Calculated properties

Vacancy-mediated Ru diffusion in CZr (Fm-3m, cubic) (substitutional on the Zr site, paired with V_Zr) was studied in HSE06 on r2SCAN geometries (remark: not checked against measurements; a lower resting form isn't counted; a lower path may be missing; a hybrid on so coarse a k-mesh is unreliable in a metal; activation energies built on it missed their lab check), where its migration barrier in all three dimensions equals 4.08 eV.
Migration of the Ru interstitial in Si3Ti5 (P63/mcm, hexagonal) was studied in PBEsol on r2SCAN geometries (remark: not checked against measurements), where its diffusion barrier along [001] equals 0.42 eV, its migration barrier in all three dimensions equals 3.20 eV and its E_sol of Ru at the highest saddle point (μ_Ru = E_bulk) equals 1.53 eV.
Within r2SCAN meta-GGA, interstitial Al in PtAl2 (Fm-3m) (remark: this method missed its lab check on diffusion in compounds) is found to have a migration energy of 1.42 eV and a sum of defect formation energy and migration barrier, stoichiometric crystal at 300 °C of 1.92 eV.
Within r2SCAN meta-GGA, a single tungsten adatom on the (111) surface of body-centered cubic tungsten (extended 135-site supercell, bulk-truncated surface) (remark: this method missed its lab check; this ideal face wouldn't be stable in equilibrium) is found to have a migration energy of 2.58 eV.
Migration of the B interstitial in cubic NZr (path: the lowest for long-range travel) was studied in RPBE (remark: not checked against measurements), where its migration energy equals 2.43 eV.
Vacancy-mediated Cu diffusion in CHf (Fm-3m, cubic) (substitutional on the C site, paired with V_C) was studied in r2SCAN meta-GGA (remark: not checked against measurements; activation energies built on it missed their lab check), where its migration barrier in all three dimensions equals 3.51 eV and its highest transition-state energy among the impurity hops, referenced to the ground-state impurity–vacancy complex equals 1.59 eV.
Within PBEsol on r2SCAN geometries, vacancy-mediated Ni diffusion in Si2Ta (P6222, hexagonal) (substitutional on the Si site, paired with V_Si) (remark: not checked against measurements; activation energies built on it missed their lab check) is found to have a diffusion barrier along [001] of 1.09 eV, an upper limit on the migration energy for diffusion in all three dimensions of 1.15 eV and a highest transition-state energy among the impurity hops, referenced to the ground-state impurity–vacancy complex of 1.09 eV.
Within HSE06 hybrid DFT, migration of the H interstitial in C (Fd-3m, cubic) (path: the lowest for long-range travel, charge +1) is found to have a migration energy of 0.10 eV.
The As–vacancy pair moving on the N sublattice in δ-NTi (path: the lowest for long-range travel) was studied in DFT (PBEsol) (remark: not checked against measurements), where its migration energy equals 3.49 eV.
Within r2SCAN meta-GGA, the Si adatom on the Nb/Si-terminated C40-NbSi2(11-20) surface (ideal bulk truncation, energetically most favorable termination) (remark: this method missed its lab check on pure metals' adatoms; this ideal face wouldn't be stable in equilibrium) is found to have a diffusion barrier Em along [001] of 1.54 eV and a hopping barrier across [001] of 1.42 eV.
a single molybdenum adatom on the (310) surface of body-centered cubic molybdenum (extended 156-site supercell, bulk-truncated surface) was studied in DFT (PBEsol) (remark: the same calculation in r2SCAN missed its lab check), where its diffusion barrier Em along [001] equals 1.71 eV and its hopping barrier across [001] equals 2.29 eV.
Within r2SCAN meta-GGA, the Li vacancy on Li-terminated L12 Al3Li(100) (top atoms shifted to the lowest form found in the cut's own cell) (remark: this method missed its lab check on pure metals' adatoms; its lowest form is Al vacancy plus Al on Li's site; this form of the face wouldn't be stable in equilibrium) is found to have a migration energy of 0.61 eV, an E_f + Em, stoichiometric, 300 °C of 0.89 eV and a saddle-point energy relative to the unreconstructed defect of 0.16 eV.
Co migration by the interstitial mechanism in HfZrO4 (Pc) (an ordered alloy, path: the lowest for long-range travel along one line, charge +3) was studied in r2SCAN meta-GGA (remark: a change of spin could lower the barrier; not checked against measurements), where its migration energy equals 3.15 eV.
Within DFT (PBEsol), Zr migration by the vacancy mechanism in MnP-type NiSi (Pnma) (path: the lowest for long-range travel along one line, on Ni's site, paired with a vacancy of Ni) (remark: not checked against measurements) is found to have a migration energy of 2.21 eV.
Within DFT (PBEsol), substitutional Si on the Sc sublattice paired with a single Sc vacancy in ScSi (Cmcm, orthorhombic) (remark: the same calculation in r2SCAN missed its lab check on diffusion in compounds; its lowest form is 2 × Sc vacancy plus Si interstitial; a lower path may exist) is found to have a migration barrier along the a axis of 1.76 eV, an activation energy for diffusion along a (formation + migration), stoichiometric crystal at 300 °C of 6.44 eV, an activation energy for a-axis migration, measured from the lowest-lying metastable configuration on the path of 1.69 eV, a saddle-point energy relative to the unreconstructed defect, along a of 1.76 eV, an Em along b of 1.98 eV and a total diffusion barrier along the b axis including defect formation, at stoichiometry and 300 °C of 6.66 eV.
Interstitial Al in Al3Nb (I4/mmm) (D022 structure) was studied in r2SCAN meta-GGA (remark: this method missed its lab check on diffusion in compounds), where its migration barrier in the basal plane equals 1.20 eV, its Ea for diffusion in the a–b plane, formation energy included, stoichiometric material at 300 °C equals 4.96 eV, its Em along c equals 1.70 eV and its activation energy for diffusion along c (formation + migration), stoichiometric crystal at 300 °C equals 5.47 eV.
Within r2SCAN meta-GGA, a Ti self-interstitial in Al2Ti (Cmmm, orthorhombic) (cell chosen so that a < b) (remark: this method missed its lab check on diffusion in compounds; a lower path may exist; may not be converged with the cell's size; uses lower magnetic states in which it wasn't relaxed) is found to have an Em along c of 1.40 eV and an activation energy for diffusion along c (formation + migration), stoichiometric crystal at 300 °C of 5.63 eV.
Within HSE06 on r2SCAN geometries, migration of the Si interstitial in NNb2 (P-31m, trigonal) (remark: not checked against measurements; a lower, disordered structure isn't counted; a hybrid on so coarse a k-mesh is unreliable in a metal) is found to have an in-plane migration barrier, (001) plane of 2.62 eV.
Within HSE06 hybrid DFT, the Sn–vacancy pair moving on the Si sublattice in 4H-CSi (path: the lowest for long-range travel within one plane, charge -2) (remark: not checked against measurements) is found to have a migration energy of 2.99 eV.
Migration of the Co interstitial in Mo2N (I41/amd, tetragonal) was studied in r2SCAN meta-GGA (remark: not checked against measurements; the host's order may not be its lowest; the perfect host can distort, which makes this less sure; a lower, rearranged form of the interstitial may be missing), where its migration barrier in all three dimensions equals 1.58 eV and its E_sol of Co at the highest saddle point (μ_Co = E_bulk) equals 4.38 eV.
surface V_Si on YSi(110) (CrB prototype, Si termination) (ideal bulk truncation, energetically most favorable termination) was studied in DFT (PBEsol) (remark: the same calculation in r2SCAN missed its lab check on pure metals' adatoms; uses lower magnetic states in which it wasn't relaxed; this ideal face wouldn't be stable in equilibrium), where its diffusion barrier Em along [001] equals 1.00 eV and its activation energy for diffusion along [001] (formation + migration), stoichiometric crystal at 300 °C equals 1.42 eV.
The B–vacancy pair moving on the Si sublattice in NiSi2 (Fm-3m, cubic) (path: the lowest for long-range travel) was studied in RPBE (remark: not checked against measurements), where its migration energy equals 1.27 eV, its migration volume (positive if pressure raises the barrier) equals -1.6 Å3, its dE_m/dε for in-plane biaxial strain, (001) plane (ε > 0 in tension, min. over orientations) equals 6 meV/%, its strain derivative of the migration barrier for biaxial strain in the (001) plane (tensile positive), maximum over orientations equals 13 meV/%, its (∂Em/∂ε)_min over orientations, uniaxial stress along [100], tension positive equals -1 meV/% and its largest (most positive) strain coefficient of the migration energy among orientations, under uniaxial tension along [100] equals 4 meV/%.
Migration of the Au interstitial in HfN (Fm-3m, cubic) was studied in r2SCAN meta-GGA (remark: not checked against measurements), where its migration barrier in all three dimensions equals 2.86 eV, its E_sol of Au at the highest saddle point (μ_Au = E_bulk) equals 13.24 eV, its relative energy of the true interstitial configuration, referenced to the most stable configuration with the atom on a host site equals 2.76 eV and its migration barrier for purely interstitial diffusion, without occupying a host lattice site equals 0.10 eV.
Within RPBE, surface V_Si on RuSi(210) (CsCl prototype, Si termination) (ideal bulk truncation, energetically most favorable termination) (remark: the same calculation in r2SCAN missed its lab check on pure metals' adatoms; this ideal face wouldn't be stable in equilibrium) is found to have a diffusion barrier Em along [001] of 0.94 eV, an activation energy for diffusion along [001] (formation + migration), stoichiometric crystal at 300 °C of 1.24 eV, a hopping barrier across [001] of 2.04 eV and an activation energy for diffusion perpendicular to [001] (formation + migration), stoichiometric crystal at 300 °C of 2.33 eV.